Formula  Case  Method  Remark  Separation of the strontium atom from its closest neighbor [angstrom]
interstitial Sr in phosphosilicate glass, one P to every eight Si  q = +2, average of the lowest-energy sites of the cells  r2SCAN  this method missed its lab check; the glass is a bond-switching model  2.38